Simulation summary

Formula, Space group, System, Theory, Result
TiZr₂N, "Immm, no. 71", lattice parameters set to HfZr₂N values, HSE, computed band-gap energy 0.00 eV
Mg₂Zn₂S₃Se, "P3m1, no. 156", -, PET-OMat-S (machine-learned potential), "directionally averaged lattice thermal conductivity κ_L at 300 K 10.30 W/m·K; 300 K lattice thermal conductivity (LTC) transverse to the c axis 11.58 W/m·K; c-axis component of the lattice thermal conductivity tensor at 300 K 7.729 W/m·K; mean phonon thermal conductivity κ_ph at 300 K, excluding phonon-isotope scattering 10.71 W/m·K"
TaRhIrAl, Pmmm, -, vdW-DF-cx, density of electronic states g(E) within roughly 0.2 eV on either side of the Fermi level 0.742 states/eV per atom; mean Fermi velocity ⟨v_F⟩ 3.886 10⁵ m/s
TiAgZn, P-6m2, -, SevenNet-0 (machine-learned potential), average volume per atom 16.5 A^3/atom